{"formula": "3C-SiC", "case": "chromium replacing carbon (Cr_C), defect charge +1, 2S = 3, off-center Cr (vacancy-interstitial-like geometry), n_def = 1×10²⁰ cm⁻³, phonon-carrier scattering not included", "xc": "r2SCAN + T-matrix and Boltzmann transport", "remark": "this method missed its lab check on dopants that give free carriers; the defect's scattering is probably a little low; leaves out scattering by the defect's spin or reorientation", "average phonon-defect scattering rate at 2 THz [ns⁻¹]": 0.72, "average phonon-defect scattering rate at 3 THz [ns⁻¹]": 7.1, "average phonon-defect scattering rate at 4 THz [ns⁻¹]": 180, "average phonon-defect scattering rate at 6 THz [ns⁻¹]": 140, "average phonon-defect scattering rate at 8 THz [ns⁻¹]": 230, "average phonon-defect scattering rate at 12 THz [ns⁻¹]": 150}
{"formula": "β-Ga2O3", "sg": "C2/m, #12", "case": "cobalt replacing gallium (Co_Ga), Ga(oct) site, charge state 0, [defect] = 1 × 10²⁰ cm⁻³", "xc": "HSE06 (partly with r2SCAN force constants) + T-matrix and Boltzmann transport", "remark": "the same calculation in r2SCAN missed its lab check; the longest shear waves are probably too slow", "average phonon-defect scattering rate at 1 THz [ns⁻¹]": 0.071}